With transition-state theory on RPBE with r²SCAN+rVV10's prefactor, we obtain for a single Mn adatom on Cu(100) under 3% of biaxial tension (remark: not checked against measurements) a k_hop per path along the easiest direction (T = 25 °C) of 43000 s⁻¹, a k_hop per path along the easiest direction (T = 100 °C) of 1.7e+06 s⁻¹, a k_hop per path along the easiest direction (T = 250 °C) of 1.1e+08 s⁻¹ and a k_hop per path along the easiest direction (T = 400 °C) of 1.1e+09 s⁻¹.
With transition-state theory on RPBE with r²SCAN+rVV10's prefactor, we obtain for one adsorbed Cu atom on a (111)-oriented Pt substrate compressed by 3% along both in-plane directions (remark: not checked against measurements; only a scale, as the barrier is under 3 kT) a k_hop per path along the easiest direction (T = 400 °C) of 2.2e+11 s⁻¹.
With transition-state theory on HSE06//r²SCAN+rVV10 with r²SCAN+rVV10's prefactor, we obtain for a single Zn adatom on bare InAs(110) (remark: the same calculation in r2SCAN+rVV10 missed its lab check on barriers) a k_hop per path along the easiest direction (T = 25 °C) of 36000 s⁻¹, a k_hop per path along the easiest direction (T = 100 °C) of 1.4e+06 s⁻¹, a k_hop per path along the easiest direction (T = 250 °C) of 9.6e+07 s⁻¹ and a k_hop per path along the easiest direction (T = 400 °C) of 9.9e+08 s⁻¹.
With transition-state theory on r²SCAN+rVV10, we obtain for a single Mg adatom on monolayer MoTe2 (remark: this method missed its lab check on barriers; only a scale, as the barrier is under 3 kT) a k_hop per path along the easiest direction (T = 25 °C) of 1.9e+11 s⁻¹, a k_hop per path along the easiest direction (T = 100 °C) of 3.4e+11 s⁻¹, a k_hop per path along the easiest direction (T = 250 °C) of 6.6e+11 s⁻¹ and a k_hop per path along the easiest direction (T = 400 °C) of 9.5e+11 s⁻¹.
Calculations on a single Ag adatom on bare rutile TiO2(110) with transition-state theory on r²SCAN+rVV10 (remark: this method missed its lab check on barriers; the search for paths was incomplete; may depend on the cell and k-mesh; depends on the slab's thickness; only a scale, as the barrier is under 3 kT) yield a k_hop per path along the easiest direction (T = 25 °C) of 3.7e+11 s⁻¹, a k_hop per path along the easiest direction (T = 100 °C) of 4.5e+11 s⁻¹, a k_hop per path along the easiest direction (T = 250 °C) of 5.6e+11 s⁻¹ and a k_hop per path along the easiest direction (T = 400 °C) of 6.3e+11 s⁻¹.
With transition-state theory on PBEsol with r²SCAN+rVV10's prefactor, we obtain for a single Sn adatom on W(110) (remark: the same calculation in r2SCAN+rVV10 missed its lab check on barriers) a k_hop per path along the easiest direction (T = 25 °C) of 34000 s⁻¹, a k_hop per path along the easiest direction (T = 100 °C) of 1.2e+06 s⁻¹, a k_hop per path along the easiest direction (T = 250 °C) of 7.6e+07 s⁻¹ and a k_hop per path along the easiest direction (T = 400 °C) of 7.5e+08 s⁻¹.
Calculations on a Mg monomer on Au(100) with transition-state theory on r²SCAN+rVV10 (remark: this method missed its lab check on barriers) yield a k_hop per path along the easiest direction (T = 25 °C) of 14 s⁻¹, a k_hop per path along the easiest direction (T = 100 °C) of 3000 s⁻¹, a k_hop per path along the easiest direction (T = 250 °C) of 1.4e+06 s⁻¹ and a k_hop per path along the easiest direction (T = 400 °C) of 4.2e+07 s⁻¹.
Calculations on one Cl atom adsorbed on the Ta-terminated side of a clean θ-TaN(0001) slab with transition-state theory on rev-vdW-DF2 (remark: the same calculation in r2SCAN+rVV10 missed its lab check on barriers) yield a k_hop per path along the easiest direction (T = 25 °C) of 360000 s⁻¹, a k_hop per path along the easiest direction (T = 100 °C) of 9.5e+06 s⁻¹, a k_hop per path along the easiest direction (T = 250 °C) of 4e+08 s⁻¹ and a k_hop per path along the easiest direction (T = 400 °C) of 3.2e+09 s⁻¹.
Calculations on a Sn monomer on Ir(111) with transition-state theory on r²SCAN+rVV10 (remark: this method missed its lab check on barriers; only a scale, as the barrier is under 3 kT) yield a k_hop per path along the easiest direction (T = 400 °C) of 1.4e+11 s⁻¹.
Calculations on a single adatom of Mo on Al(111) with one quarter of its top-layer sites taken by Ti with transition-state theory on r²SCAN+rVV10 (remark: not checked against measurements; the added element's arrangement is assumed) yield a k_hop per path along the easiest direction (T = 25 °C) of 1.2e+06 s⁻¹, a k_hop per path along the easiest direction (T = 100 °C) of 2.4e+07 s⁻¹, a k_hop per path along the easiest direction (T = 250 °C) of 7.4e+08 s⁻¹ and a k_hop per path along the easiest direction (T = 400 °C) of 4.9e+09 s⁻¹.
With transition-state theory on HSE06//r²SCAN+rVV10 with r²SCAN+rVV10's prefactor, we obtain for a single S adatom on bare AlN(10-10) (remark: the same calculation in r2SCAN+rVV10 missed its lab check on barriers) a k_hop per path along the easiest direction (T = 25 °C) of 5.8e-16 s⁻¹, a k_hop per path along the easiest direction (T = 100 °C) of 2.9e-10 s⁻¹, a k_hop per path along the easiest direction (T = 250 °C) of 0.00094 s⁻¹ and a k_hop per path along the easiest direction (T = 400 °C) of 3.8 s⁻¹.
With transition-state theory on r²SCAN+rVV10 with PBEsol's prefactor, we obtain for a Nb monomer on Rh(111) (remark: this method missed its lab check on barriers; the slab's magnetism may be an artefact) a k_hop per path along the easiest direction (T = 25 °C) of 800000 s⁻¹, a k_hop per path along the easiest direction (T = 100 °C) of 1.7e+07 s⁻¹, a k_hop per path along the easiest direction (T = 250 °C) of 5.2e+08 s⁻¹ and a k_hop per path along the easiest direction (T = 400 °C) of 3.6e+09 s⁻¹.
With transition-state theory on rev-vdW-DF2 with r²SCAN+rVV10's prefactor, we obtain for a single Ti adatom on monolayer WSe2 under 3% of biaxial tension (remark: the same calculation in r2SCAN+rVV10 missed its lab check on barriers; a closer site of lower spin may have been missed) a k_hop per path along the easiest direction (T = 25 °C) of 23000 s⁻¹, a k_hop per path along the easiest direction (T = 100 °C) of 1.3e+06 s⁻¹, a k_hop per path along the easiest direction (T = 250 °C) of 1.3e+08 s⁻¹ and a k_hop per path along the easiest direction (T = 400 °C) of 1.6e+09 s⁻¹.
Calculations on an isolated F adatom on single-layer MoSe2 with transition-state theory on HSE06//r²SCAN+rVV10 with r²SCAN+rVV10's prefactor (remark: the same calculation in r2SCAN+rVV10 missed its lab check on barriers) yield a k_hop per path along the easiest direction (T = 25 °C) of 5900 s⁻¹, a k_hop per path along the easiest direction (T = 100 °C) of 400000 s⁻¹, a k_hop per path along the easiest direction (T = 250 °C) of 4.9e+07 s⁻¹ and a k_hop per path along the easiest direction (T = 400 °C) of 7.1e+08 s⁻¹.
Calculations on a Bi monomer on Re(0001) with transition-state theory on r²SCAN+rVV10 (remark: this method missed its lab check on barriers) yield a k_hop per path along the easiest direction (T = 25 °C) of 6.1e+09 s⁻¹ and a k_hop per path along the easiest direction (T = 100 °C) of 1.7e+10 s⁻¹.
Calculations on a Pb monomer on Ni(111) with transition-state theory on RPBE (remark: the same calculation in r2SCAN+rVV10 missed its lab check on barriers; only a scale, as the barrier is under 3 kT) yield a k_hop per path along the easiest direction (T = 25 °C) of 1.5e+11 s⁻¹, a k_hop per path along the easiest direction (T = 100 °C) of 2e+11 s⁻¹, a k_hop per path along the easiest direction (T = 250 °C) of 2.8e+11 s⁻¹ and a k_hop per path along the easiest direction (T = 400 °C) of 3.5e+11 s⁻¹.
With transition-state theory on rev-vdW-DF2 with r²SCAN+rVV10's prefactor, we obtain for a H adatom on bare MgO(100) (remark: the same calculation in r2SCAN+rVV10 missed its lab check on barriers; the program warned about an electronic state) a k_hop per path along the easiest direction (T = 25 °C) of 1.8e+09 s⁻¹, a k_hop per path along the easiest direction (T = 100 °C) of 1.6e+10 s⁻¹, a k_hop per path along the easiest direction (T = 250 °C) of 2.2e+11 s⁻¹ and a k_hop per path along the easiest direction (T = 400 °C) of 9.9e+11 s⁻¹.
Calculations on a single Y adatom on bare TiN(100) with transition-state theory on rev-vdW-DF2 with r²SCAN+rVV10's prefactor (remark: the same calculation in r2SCAN+rVV10 missed its lab check on barriers; the program warned about an electronic state) yield a k_hop per path along the easiest direction (T = 25 °C) of 4.7e+10 s⁻¹.
Calculations on an isolated Cu adatom on Ag(111) under 3% biaxial tensile strain with transition-state theory on PBEsol with r²SCAN+rVV10's prefactor (remark: not checked against measurements) yield a k_hop per path along the easiest direction (T = 25 °C) of 6.9e+10 s⁻¹.
Calculations on a Zr monomer on Zn(0001) with transition-state theory on r²SCAN+rVV10 (remark: this method missed its lab check on barriers; the prefactor is assumed, and may be tenfold off) yield a k_hop per path along the easiest direction (T = 25 °C) of 0.0093 s⁻¹, a k_hop per path along the easiest direction (T = 100 °C) of 11 s⁻¹, a k_hop per path along the easiest direction (T = 250 °C) of 39000 s⁻¹ and a k_hop per path along the easiest direction (T = 400 °C) of 3.8e+06 s⁻¹.
With transition-state theory on RPBE with r²SCAN+rVV10's prefactor, we obtain for a single adatom of W on Mo(110) with one quarter of its top-layer sites taken by Zn (remark: not checked against measurements; the added element's arrangement is assumed) a k_hop per path along the easiest direction (T = 25 °C) of 3.3e-17 s⁻¹, a k_hop per path along the easiest direction (T = 100 °C) of 2e-11 s⁻¹, a k_hop per path along the easiest direction (T = 250 °C) of 7.8e-05 s⁻¹ and a k_hop per path along the easiest direction (T = 400 °C) of 0.35 s⁻¹.
With transition-state theory on r²SCAN+rVV10, we obtain for an isolated Na atom adsorbed on the basal plane of single-layer 1T-ZrS2 (remark: this method missed its lab check on barriers; may depend on the cell and k-mesh; only a scale, as the barrier is under 3 kT) a k_hop per path along the easiest direction (T = 400 °C) of 2.4e+11 s⁻¹.
Calculations on a single adatom of Cu on Ta(110) with one quarter of its top-layer sites taken by Cr with transition-state theory on PBEsol (remark: not checked against measurements; the search for paths was incomplete; a saddle lies slightly off the traced path; the added element's arrangement is assumed) yield a k_hop per path along the easiest direction (T = 25 °C) of 68 s⁻¹, a k_hop per path along the easiest direction (T = 100 °C) of 8600 s⁻¹, a k_hop per path along the easiest direction (T = 250 °C) of 2.2e+06 s⁻¹ and a k_hop per path along the easiest direction (T = 400 °C) of 4.6e+07 s⁻¹.
Calculations on an Ag adatom on bare ZrN(100) with transition-state theory on RPBE with r²SCAN+rVV10's prefactor (remark: the same calculation in r2SCAN+rVV10 missed its lab check on barriers; the program warned about an electronic state; only a scale, as the barrier is under 3 kT) yield a k_hop per path along the easiest direction (T = 25 °C) of 8.1e+11 s⁻¹, a k_hop per path along the easiest direction (T = 100 °C) of 9.2e+11 s⁻¹, a k_hop per path along the easiest direction (T = 250 °C) of 1.1e+12 s⁻¹ and a k_hop per path along the easiest direction (T = 400 °C) of 1.1e+12 s⁻¹.